Computed values

orthorhombic AsBa2MgP (space group Cmc2_1), T = 300 K | r2SCAN+rVV10 | median group velocity of heat-carrying phonons along the direction of lowest thermal conductivity 1.7 km/s | median heat-carrier lifetime in the least thermally conductive direction 25 ps
SnW2O8 (space group P2/c), at 600 K | r²SCAN | median mean free path of heat-carrying phonons 40 nm | median vg of heat-carrying phonons 2.5 km/s | median τph (heat carriers) 13 ps
orthorhombic BCa2HN2 (space group Pnma), T = 600 K | r²SCAN | lattice thermal conductivity κL in the a direction 1.8 W/mK | phonon thermal conductivity along b 3.4 W/mK | lattice thermal conductivity along [001] 1.4 W/mK
orthorhombic Cs2Pd3Se4 (space group Fmmm) | r2SCAN+rVV10 | cell volume per atom 28 Å³ per atom